Computed values

We ran r2SCAN on Zr2TaRh3 (space group Immm) and found that its permittivity at 633 nm (ε1) is 9.1 and its permittivity at 633 nm (ε2) is 23.
When Pa2TeS (space group R-3m) is calculated with r2SCAN, the formation energy is -1.25 eV per atom.
We ran r2SCAN+rVV10 on La3CTe2 (space group C2/c) and found that its mean Bader basin volume (La) is 24.0 Å³, its mean Bader basin volume (C) is 24.6 Å³ and its mean Bader basin volume (Te) is 40.6 Å³.
We ran r2SCAN on Zn3IrSr2Ge4 (space group P-4m2) and found that its interband ε2 (0.5 eV) is 77, its interband ε2 (0.75 eV) is 37, its interband ε2 (1 eV) is 37, its interband ε2 (1.25 eV) is 21, its interband ε2 (1.5 eV) is 14 and its interband ε2 (2 eV) is 8.4.